Task: estimate the rVV10 result for ScSb3Se6 (R3m).
Answer: formation enthalpy -0.59 eV per atom

Q: What does rVV10 give for Cd5STe4 (R3m) (uniaxially strained by -1.6% along [1-100]) (remark: doubtful: the gap is so narrow that the bands may be crossed or inverted)?
A: The computed band gap E_g is 0.04 eV.

Task: estimate the LAK result for ZrMo3B4 (Pmm2) (remark: doubtful: it includes the strain energy of another functional's geometry).
Answer: formation enthalpy -0.56 eV per atom

Task: estimate the PBEsol result for MgAuSb (F-43m).
Answer: min. optical phonon freq. at Γ (imag. as negative) 123.4 1/cm, dimensionless electron–phonon coupling λ_el-ph 0.178 and electronic mean free path at T = 300 K 18.73 nm

Q: What does rev-vdW-DF2 give for CaRuSn (P4/nmm)?
A: The volume per atom is 24.0 Å^3/atom.

Q: What does HSE06 give for Ti2CoIr2CuGa2 (P-4m2)?
A: The volume per atom is 13.8 Å^3/atom.

Task: estimate the r2SCAN+rVV10 result for AuTlBr4 (C2/m) (-0.75% biaxial strain in the (010) plane).
Answer: a-axis lattice constant 7.667 Å, b-axis lattice constant 12.91 Å, unit-cell parameter c 4.125 Å, crystallographic density D_x 6.225 g/cm3, average nearest-neighbor distance 2.604 Å and minimum distance from Au to its nearest neighbors 2.451 Å

Task: estimate the r2SCAN+SOC result for In4GaPAs4 (Imm2) (remark: doubtful: the gap is so narrow that the bands may be inverted).
Answer: electron effective mass m* 0.02 m₀

Task: estimate the HSE12 result for Ti3RuCoCu (P4mm).
Answer: volume per atom 13.8 Å^3/atom

Task: estimate the TM result for TiNbMoCu (F-43m).
Answer: volume per atom 15.4 Å^3/atom

Q: What does PBEsol give for Sc3Pd2Au (P4/mmm) (on the lattice of Sc3Pd2Cu)?
A: The density of states within about 0.2 eV of the Fermi energy is 0.752 states/eV per atom.

Q: What does SevenNet-0 (machine-learned potential) give for Mg3HgSe4 (Cmmm)?
A: The K_0 is 61 GPa.